Calculated properties

- rock salt magnesium telluride, (110) surface, 12.5 Å thick layer: GGA-PBEsol EA 4.21 eV
- 2H-copper scandium oxide, (11-20) surface, 8.1 Å thick layer: GGA-PBE EA 2.11 eV
- C3PbSi2 (space group Imm2), (100) surface, 9.8 Å thick layer: PBE+D3 EA 4.84 eV
- CdHgAsI (space group R3m), (11-20) surface, 9.2 Å film: GGA-PBE EA 4.13 eV
- AsGa3P2 (space group Imm2), (010) surface, 17.5 Å thick layer: r²SCAN EA 4.20 eV
- α-lithium aluminate (space group R-3m), (11-20) surface, 8.5 Å thick layer: GGA-PBEsol EA 2.40 eV
- Li3PSe4 (space group I-42m), (100) surface, 11.9 Å film: HSE EA 3.63 eV
- SnGe (space group F-43m), (110) surface, 4.3 Å film, hydrogen-capped: GGA-PBEsol EA 3.39 eV
- MgCuO2 (space group Pmn21), (100) surface, 6.6 Å film: GGA-PBE EA 5.14 eV
- PbCdSeTe (space group R3m), (11-20) surface, 8.7 Å film: GGA-PBE EA 3.45 eV
- Sc2AlN3 (scandium aluminum nitride) (space group Immm), (010) surface, 4.5 Å thick layer: LDA EA 3.11 eV
- Cd2SbPS6 (space group Cm), sheet, 2 layers: PBEsol+D3(BJ) (remark: doubtful) EA 4.78 eV